1. Ta4HfC5 (R-3m), Zr(Hf) center, 1 in every 4 substituted: r²SCAN+D3(BJ) N(E) within ~0.4 eV of E_F 0.274 states/eV per atom